DFT (PBEsol) predicts that MgS2Te4Zn5 in Cm has a mean electron mass of 0.12 electron masses. mBEEF gives Bi2SSn2Te4 in R3m (remark: doubtful) a mean electron mass of 0.23 electron masses. r2SCAN meta-GGA gives Ag5Ba2BiS4Se2 in C2/m a mean electron mass of 0.57 electron masses. PBEsol+D3(BJ) predicts that K2Li4PSb in Pmm2 has a mean electron mass of 0.33 electron masses.